Calculated properties

Crystal  Case  Method  Remark  Triplet-to-singlet electronic energy change [eV]
gaseous WCl5(NMe3)⁻  triplet, anion of: pentachloro(trimethylamine)tungsten  r²SCAN-D4//ωB97X-D3(BJ)  the singlet is spin-contaminated, so the true gap is probably about twice this  0.34